DFT results

| formula | space group | case | theory | remark | result |
|---|---|---|---|---|---|
| Pt6InSb | P4/mmm | - | r2SCAN meta-GGA | - | DOS near E$_F$ (about ±0.2 eV) 0.345 states/eV per atom |
| intermetallic Y$_3$Ru$_2$Zn$_4$ | C2/m | (001) in-plane biaxial strain of +1% | r2SCAN+D3(BJ)+SOC | - | DOS near E$_F$ (about ±0.2 eV) 0.594 states/eV per atom |
| ordered CdSn$_{0.5}$Ge$_{0.5}$As$_2$ | I-42m | - | HSE06 hybrid DFT | - | DOS near E$_F$ (about ±0.2 eV) 0.016 states/eV per atom |
| La$_4$PbAsTe$_2$ | P2/m | - | r2SCAN meta-GGA | - | DOS near E$_F$ (about ±0.2 eV) 0.343 states/eV per atom |
| Mo4CrMn3 | P4/mmm | - | DFT (PBEsol) | doubtful | DOS near E$_F$ (about ±0.2 eV) 1.217 states/eV per atom; spin polarisation in the vicinity of the Fermi level 4.28 %; highest spin magnetic moment among all atomic sites 0.822 Bohr magnetons |
| niobium digermanide (NbGe$_2$) | I4/mmm | (001) in-plane biaxial strain of -0.75% | DFT (PBEsol) | - | DOS near E$_F$ (about ±0.2 eV) 0.299 states/eV per atom; average Fermi velocity 7.004 10⁵ m/s; strain energy E$_s$ 2.171 meV atom⁻¹; mean in-plane normal stress in the tension-positive convention -2.694 GPa |
| intermetallic CrIr$_4$Rh$_2$Pd | P-4m2 | - | r2SCAN-L | - | DOS near E$_F$ (about ±0.2 eV) 0.981 states/eV per atom; spin polarisation in the vicinity of the Fermi level 10.60 %; highest spin magnetic moment among all atomic sites 1.595 Bohr magnetons |
| ordered Cd$_{0.5}$Mg$_{0.5}$S$_{0.5}$Te$_{0.5}$ | I-4m2 | at 4 GPa | PBEsol+D3(BJ) | - | DOS near E$_F$ (about ±0.2 eV) 0.110 states/eV per atom |